| compound | symmetry | method | result |
|---|---|---|---|
| MgMnCl4 | R-3m, No. 166 | r²SCAN+U+rVV10 shifted to the HSE06 gap | real part of the refractive index at 589 nm with the electric field perpendicular to c 1.80; nc(589 nm) 1.76 |
| epsilon-vanadyl phosphate | Cc, No. 9 | HSE | calculated minimum direct energy gap 3.34 eV; calculated band gap including spin-orbit coupling 3.31 eV |
| Ba4SeCl6 | Imm2, No. 44 | r²SCAN+rVV10 | atomic volume 30.4 Å^3/atom |
| Nb4AuAl | Cmmm, No. 65 | r²SCAN | average Bader volume per Nb atom 16.8 Å³; average Bader volume per Au atom 24.9 Å³; average Bader volume per Al atom 12.2 Å³ |
| C16H10CoN12 | C2/m, No. 12 | r²SCAN+rVV10 | average Bader volume per Co atom 8.9 Å³; average Bader volume per C atom 10.3 Å³; average Bader volume per N atom 15.9 Å³; average Bader volume per H atom 5.7 Å³ |
| Y6AsP2S3 | C2/m, No. 12 | r²SCAN | ε2^inter(0.5 eV) 9.1; ε2^inter(0.75 eV) 4.1; ε2^inter(1 eV) 1.8; ε2^inter(1.25 eV) 0.96; ε2^inter(1.5 eV) 0.58; ε2^inter(2 eV) 0.45 |
| Nb4InGeC2 | P-6m2, No. 187 | r²SCAN | unscreened free-electron (Drude) plasma energy 3.84 eV; minimum unscreened ħω_p over polarizations 2.54 eV; lowest-energy plasmon 18.27 eV; fraction of incident sunlight absorbed by an opaque specimen 45 %; VLT (10 nm film) 24 %; spectral width of the indefinite-permittivity range 0.00 eV |
| FeRu6Al5 | Immm, No. 71 | r²SCAN | elastic stiffness C11 403 GPa; elastic stiffness C12 156 GPa; elastic stiffness C13 115 GPa; elastic stiffness C22 363 GPa; elastic stiffness C23 157 GPa; elastic stiffness C33 405 GPa |